Computed values

According to HSE06 on r²SCAN geometries, a Zn atom (bonded to 3 O and 1 H; to 4 O without the defect; 1.81 Å from the defect) at an O vacancy holding one H (charge -1; as H on metal; the missing O was bonded to 2 In and 2 Zn; nearest metals Zn at 1.8 Å, Zn at 2.0 Å, In at 2.3 Å, In at 2.7 Å and Zn at 3.4 Å) in amorphous In-Zn oxide (In:Zn = 1:5) (remark: such values missed their lab check; a learned potential made the glass; it may ionize in a larger cell; metals trap two of the electrons, and in HSE06 such forms are almost never as stable as charge +1) has a C_Q (e²qQ/h) of ⁶⁷Zn of 23.7 MHz.

According to r²SCAN+rVV10, a surface Mo atom (bonded to 10 Mo, and to 2 C of the adsorbate; 0.1 Å above the adsorbate-free surface's top heavy atom; one of 3 alike) beside intact adsorbed NiCp2 on clean Mo(110) surface (coverage 0.89 per nm²) (remark: partly dissociated, with a bond stretched by over 18%; at best metastable, as a reacted form is lower) has a d_min(Mo–Mo) of 2.72 Å, a length of the longest molybdenum–molybdenum bond of 3.14 Å, a min. Mo-C bond length (C in adsorbate) of 2.17 Å and a distance from Mo to its farthest bonded C neighbour in the adsorbate of 2.53 Å.

At the transition-state theory on PBEsol level, one adsorbed Pd atom on an Rh(110) substrate (remark: the same calculation in r2SCAN+rVV10 missed its lab check on barriers) shows a surface-diffusion hop rate per path, second-lowest-barrier direction, 25 °C of 1.2e-12 s⁻¹, a surface-diffusion hop rate per path, second-lowest-barrier direction, 100 °C of 9e-08 s⁻¹, a surface-diffusion hop rate per path, second-lowest-barrier direction, 250 °C of 0.033 s⁻¹ and a surface-diffusion hop rate per path, second-lowest-barrier direction, 400 °C of 39 s⁻¹.

At the RPBE + transition-state theory with a kT/h prefactor level, a normal near-interface Hf-O bond in the o-HfO2(100) on a-SiO2 system (0.6 Å into the orthorhombic HfO2 from interface 1, total charge 0, reaction: Hf-O + H2O → Hf-OH + H-O) (remark: one path at one site in one model; a route with other bond changes is lower; not checked against measurements) shows a log10 kf (kf in s⁻¹, ZPE-corrected) at 125 °C of -1.2, a log10 kf (kf in s⁻¹, ZPE-corrected) at 400 °C of 4.8, a base-10 logarithm of the reverse rate constant (s⁻¹) including zero-point energy at 125 °C of 6.5 and a base-10 logarithm of the reverse rate constant (s⁻¹) including zero-point energy at 400 °C of 9.3.

At the DFT-LDA level, polar orthorhombic (Pca21) Hf0.5Zr0.5O2 with Sr on 6.25% of the cation sites and compensating vacancies on 3.12% of the O sites ((111) film at +2% biaxial strain, one quasi-random Hf15Zr15Sr2O62 cell, uniform polarization reversal with oxygen crossing the cation planes, through Pbcm) (remark: the same calculation in r2SCAN+rVV10 missed its lab check; real films switch at far lower fields) shows an Ec (intrinsic, max. path slope, forward) of 21.3 MV/cm and an intrinsic coercive field from the maximum slope of the switching path, backward of 18.2 MV/cm.

According to HSE06 hybrid DFT, zirconium-site aluminum neighboring zirconium-site yttrium in HfO4Zr [Pc] (polar orthorhombic phase, Hf and Zr in alternate (001) planes, charge -1, spin 1/2, about C1 symmetry, nucleus: Hf with 7 O at 2.06 to 2.32 Å, 3.58 Å from the atom with the most spin) (remark: this charge is never the stable one; the isotropic part lacks core polarization) has a Hf-177 isotropic HFCC of -4.50 MHz and a dipolar ¹⁷⁷Hf hyperfine coupling constant T (A∥ = a_iso + 2T) of 0.31 MHz.

At the r²SCAN+rVV10 level, AlN:Si with compensating cation vacancies, layered hexagonal with the layers fixed flat, cation-site fractions 6.25% Si and 2.08% vacant (clamped to the wurtzite phase's (0001) plane at -1% biaxial strain, one quasi-random Al44Si3N48 cell) (remark: not checked against measurements) shows a cell length a of 3.064 Å and a c-axis lattice parameter of 4.493 Å.

At the RPBE//rev-vdW-DF2 level, TiBr4 at Al-terminated TiAl(110) (γ phase) precovered by 7.3 Br per nm² (1.37 nm² cell) (remark: the same calculation in rev-vdW-DF2 missed its lab check on clean surfaces; the surface itself rearranges; an adsorbed state may be short-lived; the layer has a lower arrangement that the search missed; may include a further rebuilding of the surface; it binds differently on the clean surface) shows a ΔΔE_ads vs. clean surface (positive = weaker binding) of 1.80 eV.

According to RPBE//rev-vdW-DF2, the reaction AlH2(EtCp)* → AlH2* + (EtCp)* on Al/Ru-terminated RuAl(110) (remark: an adsorbate's ring lies on the surface, and has nearly left its metal; close to its periodic image, so may depend on the cell's size; the barrier may be too low, as DFT didn't follow the whole path) has an energy barrier for the surface reaction from the adsorbed initial state of 1.08 eV.

At the r²SCAN ΔSCF on r²SCAN+rVV10 geometries level, a Cl atom (in Cl2HSi; bonded to Si) of reacted SiHCl3 (split into Cl2HSi (on Al and N) and Cl (on Al)) on bare, unpassivated (10-10) AlN (coverage 1.08 per nm²) (remark: not checked against measurements; other products may be lower) shows a Cl 2p3/2 core-electron binding energy shift (ΔCEBE) relative to Cl bound to Si in an isolated SiHCl3 molecule of -1.78 eV, a ΔBE_initial(Cl 2p3/2) vs. Cl bonded to Si in SiHCl3(g) of -0.48 eV and a final-state relaxation contribution to the Cl 2p3/2 chemical shift from chlorine bonded to silicon in the free SiHCl3 molecule of -1.30 eV.

According to LAK on r²SCAN geometries, a Ga atom (bonded to 4 O; 2.85 Å from the defect) at an O vacancy holding one H (charge +1; as H on metal; the missing O was bonded to 3 Ga; nearest metals Ga at 1.7 Å, Ga at 1.9 Å, Ga at 2.8 Å, Ga at 2.9 Å and Ga at 3.2 Å) in Ga2O3 with an amorphous structure (remark: such values missed their lab check; a learned potential made the glass) has a C_Q(⁷¹Ga) of 35.6 MHz.

At the r²SCAN with a full core hole level, an O atom (neighbours In at 2.03 Å (which has 6 O), In at 2.05 Å (6 O), In at 2.10 Å (6 O)) in amorphous In-Ga-Zn oxide (In:Ga:Zn = 3:1:1) (defect-free, quenched sample 8, 1 eV broadening, energy scale calibrated to ZnO's measured peak) (remark: not checked against measurements; a learned potential made the glass) shows a cross section at the 1st of 4 maxima in the O K-edge NEXAFS spectrum of 0.94 Mb, an O K-edge XAS peak cross-section (peak 2 of 4) of 0.75 Mb, an oxygen K-edge X-ray absorption cross section at peak 3 of 4 of 0.70 Mb and a σ_abs at the 4th of 4 O K-edge maxima of 0.64 Mb.

According to rev-vdW-DF2//r²SCAN+rVV10, CO2 adsorbed on GaN(0001) with OH on 3/4 of the top Ga atoms and H2O on the remaining 1/4 (coverage 0.95 per nm², intact) (remark: not checked against measurements; the slab has an unscreened polarization field; the surface is metastable, as it has a lower form; at best metastable, as a reacted form is lower in r2SCAN+rVV10) has an adsorption energy (negative if bound) of -0.25 eV.

According to DFT-LDA, Sc/P co-substituted Pca2₁ HfO2 (Sc on 3.12% of cation sites, P on 3.12% of cation sites) (stress-free, one quasi-random Hf30ScPO64 cell, uniform polarization reversal with oxygen crossing the cation planes, through Pbcm) (remark: the same calculation in r2SCAN+rVV10 missed its lab check; real films switch at far lower fields) has an Ec (intrinsic, max. path slope, forward) of 31.9 MV/cm and an intrinsic coercive field from the maximum slope of the switching path, backward of 32.0 MV/cm.

According to r2SCAN meta-GGA, zinc blende AlN with C on 4.17% of the anion sites and O on 4.17% of the anion sites (stress-free, Al48C2N44O2 cell) (remark: not checked against measurements) has an energy relative to the wurtzite phase of 48.8 meV per formula unit.

According to CCSD(T)//ωB97X-D3(BJ), the protonolysis reaction Zr(NH2)2Cl2(g) + NH3(g) → Zr(NH2)3Cl(g) + HCl(g) (remark: the same calculation in ωB97M-V missed its lab check on transition metals' reaction enthalpies) has an enthalpy change of the reaction at 298 K of 92.8 kJ mol⁻¹.

According to rev-vdW-DF2//r²SCAN+rVV10, the reaction O-Zr(NEtMe)3* + O3 → O-Zr(NEtMe)2(NMeCHMe-OOOH)* (oxidant's insertion; following O-H* + Zr(NEtMe)4 → O-Zr(NEtMe)3* + HNEtMe; the grafted Zr is bonded to one O and one OH of the surface) on SiO2(101) surface (α-cristobalite) bearing 4.9 OH/nm² as single silanols (1.63 nm² cell) (remark: not checked against measurements; an electron probably moves on adsorption; its electronic state is in doubt; the surface has already gained unpaired spins) has an adsorption energy before reaction, E(adsorbed) − E(separated) of -1.44 eV.

At the LAK on r²SCAN+rVV10 geometries level, 2H-MoSe2 (P63/mmc) with a substitutional Re_Mo density of 6.7×10²⁰ cm⁻³ (4.17% of the Mo sublattice) (bulk layered crystal, periodic array of neutral dopants, at the undoped r2SCAN+rVV10 lattice, no spin-orbit coupling) (remark: not checked against measurements) shows a band velocity at the Fermi surface normalized to the undoped band's (corrected for the dopant array's band folding) of 0.99, a Bloch spectral weight of the unfolded band at the Fermi level EF of 92 %, a Re-derived fraction of the band at the Fermi level EF of 3.8 % and a pre-doping band weight on the replaced atom at EF of 3.1 %.

According to RPBE ΔSCF on r²SCAN+rVV10 geometries, a surface Ti atom (bonded to H and 5 N; 0.1 Å above the adsorbate-free surface's top heavy atom; one of 2 alike) beside the adsorbed product of the step H2 → H* + H* (H2 dissociates at a bond to H) on bare, unpassivated (100) TiN (coverage 0.86 per nm²) (remark: its lab check passed, but had no case like this; its calibration, in a metal, may not carry over; the product may have lower forms) has a BE(Ti 2p3/2) relative to the Fermi edge with single-line experimental calibration of 454.93 eV.

At the DD-RSH-CAM level, Be on Sc's site in cubic Sc2O3 [Ia-3] (on the 24d site with 6 O neighbours at a mean 2.12 Å) (remark: the host's gap may be too wide; this method missed its lab check) shows a (+/3+) level relative to the valence band maximum of 1.80 eV, a (+/3+) level's depth below the conduction band minimum of 5.48 eV, a (−/+) level relative to the valence band maximum of 2.34 eV and a (−/+) level's depth below the conduction band minimum of 4.93 eV.

At the rev-vdW-DF2//r²SCAN+rVV10 level, the ligand transfer F* + Al(CH3)3 → CH3* + AlF(CH3)2, which hands CH3 to a top La atom (originally bonded to 9 F; already with 2 CH3 in place of as many F) on LaF3(0001) slab (1.33 nm² cell) (remark: not checked against measurements) shows an E_ads of the reactant prior to reaction (more negative = stronger binding) of -1.28 eV and a ΔE from separated reactants to adsorbed products, prior to desorption of -0.06 eV.

According to RPBE//rev-vdW-DF2, the reaction WH2Cp2* → WHCp2* + H* on W(110) (remark: an adsorbate's ring lies on the surface, and has nearly left its metal; it probably has a faster way to split) has an energy barrier for the surface reaction from the adsorbed initial state of 0.23 eV.

According to rev-vdW-DF2, Ir substituting for one Co atom at a depth of 3.0 Å in Co/Si-terminated CoSi(100) has a perpendicular height of iridium measured from the outermost atoms of the clean surface of -3.03 Å, a distance of Ir from the ideal lattice position of 0.03 Å, an Ir–Si NN distance of 2.39 Å, an Ir–Co NN distance of 2.70 Å, a partial charge on Ir from Bader analysis of -1.59 e and a maximum relaxation distance of any host atom of 0.13 Å.

At the harmonic transition-state theory on RPBE//rev-vdW-DF2 level, the reaction Ir(MeCp)(chd)* → Ir(MeCp)* + chd* on Ir(211) precovered with 7.7 NH per nm² (1.82 nm² cell, chd: 1,3-cyclohexadiene) (remark: an adsorbate's ring lies on the surface, and has nearly left its metal; the barrier may be far too high, as the path may not begin at the reactant's lowest pose; a lower path may have been missed; DFT didn't follow the whole path; may be too fast, as any rise to the separated fragments isn't counted; the reactant is unbound in this method, so this means little) shows a log10 kf(200 °C) in s⁻¹ of -4.8, a log10 kf(300 °C) in s⁻¹ of -1.5 and a log10 kf(400 °C) in s⁻¹ of 0.9.

According to HSE06 on r²SCAN+rVV10 geometries, a proton bound to O at the head-to-tail 90° domain wall on (011) in polar orthorhombic (Pca21) Hf0.5Zr0.5O2 (a twin that exchanges b and c, by the operation (a,c,b), cations ordered in planes that alternate along a, charge +1, defect at (0.25, 0.75, 0.75) of the non-polar parent's cell, 3-fold O site, one defect per 75 Å² of wall) (remark: not checked against measurements; the periodic cell distorts the wall's potential step; uncorrected for its images' field, which can attract the wall) has an abs(E_domain 1 − E_domain 2) of the defect of 0.001 eV.

According to HSE06 on r²SCAN+rVV10 geometries, polar orthorhombic (Pca21) ZrO2 with Al on 3.12% of the cation sites and V on 3.12% of the cation sites (stress-free, one quasi-random Zr30AlVO64 cell, lowest unconstrained path found for polarization reversal in 32 formula units) (remark: not checked against measurements) has a ferroelectric switching energy barrier of 7.5 meV per formula unit.

According to r²SCAN+rVV10, the reaction 1/2 I2(g) → I(surface) on germanium (100) surface, initially bare with p(2×2) buckled dimers, with 4.7 × 10¹⁴ I atoms/cm² adsorbed (1.28 nm² cell) (remark: this method missed its lab check on metals) has an average reaction energy from zero to this coverage of -1.65 eV and a mean reaction energy between 3.1 nm⁻² and this coverage of -1.57 eV.

At the RPBE//rev-vdW-DF2 level, the reaction 5 Ta(CH3)3Cl2(g) + 25/4 N2H4(g) → Ta5N6(s) + 13/4 N2(g) + 15 CH4(g) + 10 HCl(g) (remark: this method missed its lab check, putting depositions too far uphill) shows a reaction energy from total electronic energies of -18.06 eV, a ΔG at 200 °C with each gas at 1 bar of -28.42 eV, a ΔG at 300 °C with each gas at 1 bar of -30.20 eV and a ΔG at 400 °C with each gas at 1 bar of -31.97 eV.

According to HSE06 on r²SCAN geometries, a Ga atom (bonded to 5 O at 1.89 to 2.06 Å) in amorphous In-Ga-Zn oxide (In:Ga:Zn = 2:3:1) (defect-free, quenched sample 8) (remark: such values missed their lab check; a learned potential made the glass; the sign means little, as η is near 1) has a C_Q(⁷¹Ga) of 7.4 MHz.

According to binary-encounter-Bethe (BEB) theory on G0W0 levels//ωB97X-D3(BJ), gaseous RhCl2 (name: rhodium dichloride) (remark: not checked against measurements) has a total electron ionization cross section at 100 eV of 12.1 Å², a total electron ionization cross section at 200 eV of 9.62 Å², a total electron ionization cross section at 500 eV of 5.68 Å² and a total electron ionization cross section at 1000 eV of 3.45 Å².

At the ωB97X-D3(BJ) level, the reactant complex for gas-phase oxidative addition of SiH2Cl2 to NiCl2 to give Ni(SiH2Cl)Cl3 (triplet) shows a relative entropy at 298 K and 1 bar (vs. separated reactants) of -133.4 J/(mol K), a Hirshfeld charge of the first reactant fragment of -0.16 e and a fragment spin population of reactant 1 of 1.94.

At the r²SCAN on HSE06 geometries level, oxygen-site carbon neighboring oxygen-site fluorine in o-HfO2 [Pca2_1] (charge +2, spin 1/2, on the O site with 3 Hf at a mean 2.10 Å and the O site with 3 Hf at a mean 2.10 Å, about C1 symmetry, nucleus: O with 1 C at 1.43 Å and 2 Hf at 2.06 to 2.19 Å, 1.43 Å from the atom with the most spin) (remark: the electron may be partly the host's own) shows a ¹⁷O NQCC of -6.91 MHz and a ∫(ρ↑ − ρ↓) dV over the atom's Voronoi cell of 0.133 electrons.